Simulation summary

Calculations on the gas-phase reaction Rh(Me-amd)(CO)2 → Rh(Me-amd)(CO) + CO (Me-amd: N,N'-dimethylacetamidinate) with a collision-limit estimate on PBE0-D3(BJ) with Lindemann falloff (remark: not checked against measurements) yield a log10 of the upper-bound rate coefficient in s⁻¹ (300 °C, 100 Pa N2 buffer gas) of -2.4.

With RPBE//rev-vdW-DF2, we obtain for the surface step Si2H6* + Br* ⟶ SiH3SiH2* + HBr* on C54-type TiSi2(111) terminated by Si (remark: not checked against measurements) a reaction energy at infinite separation of the adsorbed species of 0.65 eV.

Calculations on potarite (PdHg) (r2SCAN-optimized geometry) with r2SCAN + Boltzmann transport with a constant mean free path (remark: this method missed its lab check; the bands' parts of the mean Hall coefficient nearly cancel, so unequal scattering could change even its sign) yield a weak-field ordinary Hall coefficient at 295 K with the magnetic field along the a axis of -0.548 ×10⁻¹⁰ m³/C, an ordinary part of the weak-field Hall coefficient at 295 K for H//c (R_H < 0 if electron-like) of 0.562 ×10⁻¹⁰ m³/C and an ordinary R_H at 295 K (low-field limit, directional average, negative if electron-like) of -0.178 ×10⁻¹⁰ m³/C.

With ωB97X-D3(BJ), we obtain for gaseous HMe-amd⁺ (doublet, cation of: N,N'-dimethylacetamidine) a minimum C-H bond length of 1.097 Å, a greatest internuclear distance among the carbon–hydrogen bonds of 1.110 Å, a minimum C-N bond length of 1.308 Å, a greatest internuclear distance among the carbon–nitrogen bonds of 1.465 Å, an internuclear distance of the C–C bond of 1.500 Å and a bond length r(N-H) of 1.012 Å.

Calculations on gaseous GaH2(AsH3) (name: (arsine)dihydridogallium) with ωB97X-D3(BJ) yield a Ga–H distance (center to ligand) of 1.581 Å, a Ga–As distance of 2.573 Å, a bond angle ∠(As–Ga–H) of 99 degrees and an angle H-Ga-H of 122 degrees.

Calculations on an O atom (neighbours Ga at 1.82 Å (which has 4 O), In at 2.11 Å (5 O), In at 2.14 Å (4 O); 3.98 Å from the defect) at an O vacancy holding one H (charge 0; as H on metal; the missing O was bonded to 1 In, 1 Ga and 1 Zn; nearest metals Ga at 1.8 Å, In at 2.1 Å, Zn at 2.5 Å, Ga at 2.9 Å and Zn at 3.1 Å) in a-InGaZnO (In:Ga:Zn = 1:2:1) with LAK on r2SCAN geometries (remark: a learned potential made the glass; it may ionize in a larger cell; this form is never the stable one in HSE06) yield a spin-up minus spin-down s-electron count in the atomic PAW sphere of 0.011 electrons and a p-electron spin moment of the atom within its PAW sphere of 0.044 electrons.

With LAK, we obtain for tetragonal WSi2 (I4/mmm) (remark: not checked against measurements) a ballistic conductance per unit area across the (001) plane of 0.126 ×10¹⁵ S/m², a ballistic conductance per unit area across the (100) plane of 0.126 ×10¹⁵ S/m², a ballistic conductance per unit area across the (110) plane of 0.129 ×10¹⁵ S/m², a ballistic conductance per unit area across the (101) plane of 0.140 ×10¹⁵ S/m², a ballistic conductance per unit area across the (111) plane of 0.135 ×10¹⁵ S/m² and a direction-averaged specific Sharvin conductance of 0.140 ×10¹⁵ S/m².

Calculations on the reaction of H2O2 with GeCl3–OGeH3 (model compound for GeO2) in water that cleaves the Ge–O linkage but not the reagent's O–O bond (extra explicit waters: 3, etchant: 1 M, mechanism: associative) with ωB97M-V/SMD//B3LYP-D4 (remark: this method missed its lab check) yield a ΔG‡(25 °C, largest rise from reactants or any earlier minimum) of 60.0 kJ mol⁻¹, a lg(k/s⁻¹) per bond from Eyring theory at 25 °C and c(etchant) = 1 mol/L of 2.3 and a log k_2 (Eyring, per bond, k_2 in M⁻¹ s⁻¹, 25 °C, infinite dilution) of 2.3.